Calculated properties

According to PBEsol+DMFT at 600 K with a fixed double counting, CoNi$_{2}$In$_{3}$ [Cmmm] (double counting: fixed, kelvin: 600) has a minimum of the magnetic-ion character at the VBM and at the CBM (DMFT, 0 if gapless or if the gap is set by a wide band) of 0.0 %.

According to r2SCAN+rVV10, PdSc$_{6}$I$_{10}$ [P$\bar{1}$] has a net magnetization of 0.00 μ_B/atom.

According to the RPA on the volume (on PBEsol's orbitals), HgBeSiS$_{4}$ [I$\bar{4}$] has a V$_{RPA}$ of 19.90 Å³ per atom.

According to r2SCANh, CaMgS$_{2}$ [P6$_{3}$mc] has a calculated minimum direct band gap of 4.02 eV and a theoretical density of 2.27 g/cc.